{"compound": "N(CH3)2 on RhAl(110) with mixed Al/Rh termination", "system": "lateral cell area: 1.01 nm²", "method": "optB88-vdW//rev-vdW-DF2", "remark": "not checked against measurements; at best metastable in rev-vdW-DF2; a forced packing, past saturation; may be far too high, as forms that rebuild the surface were set aside", "adlayer energy of formation normalized per adsorbate, 7.9 adsorbates per nm², reference gases CH4, NH3 and H2 [eV]": 3.07}
{"compound": "OH on CoSi2(110) with mixed Co/Si termination", "system": "lateral cell area: 1.21 nm²", "method": "rev-vdW-DF2", "remark": "not checked against measurements; the surface itself rearranges", "adlayer formation energy per adsorbate at 9.9/nm², with gaseous H2O and H2 as reference states [eV]": -0.92, "adlayer formation energy per adsorbate at 11.5/nm², with gaseous H2O and H2 as reference states [eV]": -0.91}
{"compound": "adlayer of EtCp on Al-terminated RuAl(100)", "system": "lateral cell area: 1.07 nm²", "method": "RPBE//rev-vdW-DF2", "remark": "not checked against measurements", "adlayer formation energy per adsorbate at 0.9/nm², with gaseous CH4 and H2 as reference states [eV]": 7.63, "adlayer formation energy per adsorbate at 1.9/nm², with gaseous CH4 and H2 as reference states [eV]": 7.68, "adlayer formation energy per adsorbate at 2.8/nm², with gaseous CH4 and H2 as reference states [eV]": 7.87, "adlayer formation energy per adsorbate at 3.7/nm², with gaseous CH4 and H2 as reference states [eV]": 8.22}
{"compound": "atomic fluorine adsorbed as a layer on Si-terminated C54-TiSi2(111)", "system": "lateral cell area: 1.36 nm²", "method": "optB88-vdW//rev-vdW-DF2", "remark": "not checked against measurements; the surface itself rearranges; at best metastable in rev-vdW-DF2; may be far too high, as forms that rebuild the surface were set aside", "ΔE_f per adsorbate at 19.8 nm^-2 vs. F2(g), mean [eV]": -3.75}
{"compound": "CH3CH(CH2)CH3/θ-CuAl2(001), Al-terminated surface", "system": "lateral cell area: 1.46 nm²", "method": "r2SCAN+rVV10//rev-vdW-DF2", "remark": "not checked against measurements; lies above a mixture of thinner and denser layers in rev-vdW-DF2", "adlayer formation energy per adsorbate at 2.1/nm², with gaseous CH4 and H2 as reference states [eV]": 2.28}
{"compound": "CH3O adlayer on the Ru(10-15) surface", "system": "lateral cell area: 1.35 nm²", "method": "optB88-vdW//rev-vdW-DF2", "remark": "at best metastable in rev-vdW-DF2; a forced packing, past saturation", "adlayer energy of formation normalized per adsorbate, 12.6 adsorbates per nm², reference gases CH4, H2O and H2 [eV]": 1.18}
{"compound": "layer of OH adsorbed on the molybdenum/silicon-terminated (110) face of tetragonal-phase MoSi2", "system": "lateral cell area: 1.25 nm²", "method": "RPBE//rev-vdW-DF2", "remark": "not checked against measurements", "adlayer formation energy per adsorbate at 0.8/nm², with gaseous H2O and H2 as reference states [eV]": -0.41, "adlayer formation energy per adsorbate at 2.4/nm², with gaseous H2O and H2 as reference states [eV]": -0.33, "adlayer formation energy per adsorbate at 5.6/nm², with gaseous H2O and H2 as reference states [eV]": -0.33}
{"compound": "adsorbed layer of Ta atoms on Si-terminated TaSi2(10-12)", "system": "lateral cell area: 1.53 nm²", "method": "RPBE//rev-vdW-DF2", "remark": "not checked against measurements", "average formation energy per adsorbate with respect to solid Ta, 0.7 adsorbates/nm² [eV]": 0.74}
{"compound": "overlayer of H atoms on ε-TaN(10-11) (N termination)", "system": "lateral cell area: 1.12 nm²", "method": "RPBE//rev-vdW-DF2", "remark": "not checked against measurements", "ΔE_f per adsorbate at 0.9 nm^-2 vs. H2(g), mean [eV]": -0.80, "ΔE_f per adsorbate at 3.6 nm^-2 vs. H2(g), mean [eV]": -0.80, "ΔE_f per adsorbate at 7.1 nm^-2 vs. H2(g), mean [eV]": -0.71, "ΔE_f per adsorbate at 14.3 nm^-2 vs. H2(g), mean [eV]": -0.49, "ΔE_f per adsorbate at 17.9 nm^-2 vs. H2(g), mean [eV]": -0.43, "ΔE_f per adsorbate at 21.4 nm^-2 vs. H2(g), mean [eV]": -0.26}
{"compound": "an adlayer of CN on Mo(111)", "system": "1.2 nm² cell", "method": "r2SCAN+rVV10//rev-vdW-DF2", "remark": "the surface itself rearranges; at best metastable in rev-vdW-DF2; a forced packing, past saturation; lies above a mixture of thinner and denser layers in rev-vdW-DF2", "adlayer energy of formation normalized per adsorbate, 16.6 adsorbates per nm², reference gases CH4, NH3 and H2 [eV]": 2.49}
{"compound": "layer of N adatoms on the Si-terminated TiSi(210) surface (b < c < a setting)", "system": "lateral cell area: 0.97 nm²", "method": "RPBE//rev-vdW-DF2", "remark": "not checked against measurements; the surface itself rearranges; the thin slab's top layer has slid", "ΔE_f per adsorbate at 14.4 nm^-2 vs. N2(g), mean [eV]": -0.46}
{"compound": "an adlayer of CH2CHCH2 on Pt(111)", "system": "1.29 nm² cell", "method": "RPBE//rev-vdW-DF2", "adlayer formation energy per adsorbate at 0.8/nm², with gaseous CH4 and H2 as reference states [eV]": 2.94, "adlayer formation energy per adsorbate at 1.6/nm², with gaseous CH4 and H2 as reference states [eV]": 3.02, "adlayer formation energy per adsorbate at 2.3/nm², with gaseous CH4 and H2 as reference states [eV]": 3.08, "adlayer formation energy per adsorbate at 3.1/nm², with gaseous CH4 and H2 as reference states [eV]": 3.18, "adlayer formation energy per adsorbate at 3.9/nm², with gaseous CH4 and H2 as reference states [eV]": 3.42, "adlayer formation energy per adsorbate at 4.7/nm², with gaseous CH4 and H2 as reference states [eV]": 3.78}